First-principles data

Compound	Space group	Method	Remark	Energy of mixing ΔE_mix (reference states: In4P2AsSb and Al4P2AsSb, both in space group Pmm2) [meV/atom]
ordered Al0.5In0.5P0.5As0.25Sb0.25	Pmm2, no. 25	PBE0	doubtful: it includes the strain energy of another functional's geometry	10.29